First-principles data

When an O atom (neighbours Ga at 1.84 Å (which has 4 O), Ga at 1.86 Å (4 O), Ga at 1.91 Å (5 O)) in non-crystalline Ga2O3 (quenched structure 1, no defects) is calculated with LAK ΔSCF on r2SCAN geometries (remark: not checked against measurements; a learned potential made the glass), the O 1s core-level binding energy shift relative to the O average in the defect-free film is -0.12 eV.
When the reactant complex of the gas-phase oxygen transfer MoO3 + CO → MoO2 + CO2 (in the singlet electronic state) is calculated with ωB97X-D3(BJ), the entropy relative to the separated reactants at 298 K and 1 bar is -138.5 J/(mol K), the internuclear distance R(Mo–C) of the additional bond between the two reactant fragments is 2.26 Å, the Mayer bond order of the additional Mo–C bond between the two reactants is 0.26 and the total Hirshfeld charge of the reactant 1 fragment is -0.29 e.
We ran HSE06 (relaxed in HSE06) on interstitial oxygen in amorphous indium gallium zinc oxide (In:Ga:Zn = 2:1:3) (at a site where it rests at charge 0 as a peroxide ion, with O bonded to Zn at 2.01 Å, Zn at 2.01 Å, Zn at 2.05 Å, and O bonded to Zn at 1.92 Å, In at 2.20 Å) (remark: a learned potential made the glass; not checked against measurements, and a related check on crystals missed; one site in one model) and found that its defect correlation energy U_eff is -0.73 eV.
We ran HSE06 hybrid DFT on F on O's site next to interstitial F in monoclinic HfO2 (P21/c) (charge -1, spin 1/2, on the O site with 3 Hf at a mean 2.08 Å, about C1 symmetry, nucleus: Hf with 6 O at 2.12 to 2.23 Å and 2 F at 2.30 to 2.65 Å, with the most spin) (remark: hardly checked against measurements for such a metal; the orbital term is left out, and may be large; the isotropic part lacks core polarization) and found that its isotropic component of the ¹⁷⁷Hf hyperfine tensor is -14.4 MHz and its ¹⁷⁷Hf dipolar HFC A_dip (A∥ = A_iso + 2A_dip) is 6.90 MHz.
When P_O in ZnInGaO4 (R3m) (site 3a, first coordination shell 3 × Ga, average site–Ga distance 1.91 Å) is calculated with HSE06 hybrid DFT (remark: a lower state may be missing; a charge may not be stable; the host's gap may be too narrow; not checked against measurements), the (-1/+1) charge transition level above the VBM is 3.00 eV and the (-1/+1) charge transition level below the CBM is 0.04 eV.
When gaseous Ru(CO)3(NCMe) (name: (acetonitrile)tricarbonylruthenium) is calculated with ωB97X-D3(BJ), the vibrational zero-point energy is 1.972 eV.
When a Si atom (bonded to 3 O at 1.64 to 1.65 Å and 1 Si at 2.53 Å; 1.3 Å from the defect's centre; 5.8 Å into the amorphous SiO2 from the interface at the C face (000-1) of 4H-SiC) at an O vacancy (charge 0; 5.4 Å into the amorphous SiO2 from the interface at the Si face (0001) of 4H-SiC) in a stack of nitrided SiO2/4H-SiC (polar faces) is calculated with HSE06 ΔSCF (remark: atoms' shifts narrowly missed their lab check; one small model of the interface; the frozen core made Si's shifts 12% too large in test molecules; includes this model's interface dipole), the Si 2p core-level shift relative to the mean binding energy inside defect-free 4H-SiC is 2.09 eV.
When LuPtGa (Pnma) (r2SCAN cell and atomic positions, with c > a > b) is calculated with r2SCAN + Boltzmann transport with a constant mean free path (remark: not checked against measurements), the transverse orbital magnetoresistance Δρ/ρ at Bλ = 100 T nm (averaged over three axes) is 2.4 %, the transverse orbital magnetoresistance Δρ/ρ at Bλ = 1000 T nm (averaged over three axes) is 50 %, the orbital magnetoresistance with field parallel to current (average of three axes, B times mean free path = 100 T nm) is 1.1 % and the orbital magnetoresistance with field parallel to current (average of three axes, B times mean free path = 1000 T nm) is 18 %.
When the reaction [C2H3O2]* + Ru(tmm)(CO)3 → [C2H3O2]Ru(tmm)(CO)2* + CO (Ru(tmm)(CO)3 = tricarbonyl(trimethylenemethane)ruthenium) at a full inhibitor layer of acetic acid (bound by AcOH + NH2* → C2H3O2* + NH3; 4.3 per nm²) on a-Si3N4 with 4.3 NH2/nm² and 4.3 NH/nm² (supercell area 1.16 nm², p_gas = 10 Pa) is calculated with transition-state theory on rev-vdW-DF2//r2SCAN+rVV10 (remark: not checked against measurements; an unconfirmed saddle; its edge-sharing tetrahedra may be unusually reactive; one patch of a glass that a learned potential made; the slab has a lower form; with estimated vibrations), the Arrhenius Ea of the reaction from the adsorbed state at 250 °C is 1.90 eV, the log10 of the first-order rate constant for reaction of the adsorbed species, in s⁻¹, at 250 °C is -4.8, the base-10 logarithm of the reverse rate coefficient in s⁻¹ at 250 °C is 8.2 and the lg of the reactive collision probability at the surface at 250 °C is -18.1.
We ran ωB97M-V//r2SCAN+rVV10 on the etch step (*Si)3SiF + ClF(g) → (*Si)2SiF2 + *SiCl (ClF breaking the Si-Si back bond) on Si(111) covered by 1 ML F (one per top Si atom) (A = 1.15 nm² per surface cell) (remark: not checked against measurements; a ligand bridges two atoms, which the equation doesn't show; other bonds change too) and found that its energy of reaction, separated reactants to product is -2.50 eV.
When subsurface C interstitial at the Si-terminated NiSi2(111) surface (2.0 C/nm², most stable site at depth ≤ 2.58 Å) is calculated with rev-vdW-DF2, the C local vibrational mode (LVM) frequency, lowest of three, host frozen is 245 cm^-1, the C vib. freq. (fixed host, 2nd highest of 3 modes) is 418 cm^-1 and the ν_max(C) (highest of 3 modes, fixed host) is 799 cm^-1.
When interstitial H near the interface of amorphous HfO2 on amorphous InGa3Zn2O8 (6.0 Å into the amorphous HfO2 from interface 2, bonded to 1 O at charge +1, bonded to 2 Hf at charge -1) is calculated with HSE06 hybrid DFT (remark: one site in one model; one charge is only metastable; not converged with the cell's size; this method missed its lab check; includes rebonding), the ΔQ (+1/-1) is 22.7 amu^½ Å.
When an isolated pair of neutral Kr and Os atoms (lowest electronic state found, relative to the separate atoms) is calculated with scalar-relativistic Hartree-Fock (remark: not checked against measurements; lacks spin-orbit coupling, which matters here), the interaction energy ΔE_int at 1.8 Å is 10.13 eV, the interaction energy ΔE_int at 2 Å is 5.165 eV, the interaction energy ΔE_int at 2.2 Å is 2.858 eV, the interaction energy ΔE_int at 2.4 Å is 1.742 eV, the interaction energy ΔE_int at 2.6 Å is 1.143 eV and the interaction energy ΔE_int at 2.8 Å is 0.770 eV.
When an ordered monolayer of the phosphonic acid C6H2F5O3P (R-PO(OH)2 → RPO3H* + H*, R = pentafluorophenyl, H* on a surface anion) on pristine Cu2O(111) (areal density 3.23 nm⁻², 2-molecule supercell) is calculated with rev-vdW-DF2 (remark: a non-stoichiometric surface may be more stable; includes a rearrangement of the surface), the average number of molecule–surface bonds is 1 per molecule and the average distance from the adsorbate's O to the surface Cu atoms it is bonded to is 1.85 Å.
When Y-doped wurtzite AlN with Y on 41.7% of cation sites (no applied stress, one SQS realization with cell contents Al28Y20N48, uniformly poled (one domain)) is calculated with HSE06 hybrid DFT (remark: the same calculation in r2SCAN+rVV10 missed its lab check), the piezoelectric strain coefficient d33 is 27.0 pm/V, the piezoelectric strain coefficient d31 is -11.6 pm/V, the piezoelectric strain coefficient d15 is -5.1 pm/V and the effective piezoelectric coefficient d33,f of a clamped film along c is 12.26 pm/V.
We ran r2SCAN meta-GGA on wurtzite AlN with B on 4.17% of the cation sites ((0001) film at -2% biaxial strain, one quasi-random Al46B2N48 cell, single domain) (remark: the same calculation in r2SCAN+rVV10 missed its lab check) and found that its out-of-plane d33,f of a substrate-clamped film is 2.35 pm/V.